Calculated properties

| crystal | symmetry | functional | E_vac − E_VBM [eV] |
|---|---|---|---|
| MnSnTeO₆(01-11) slab | P321 | DFT (r2SCAN) | 5.8 |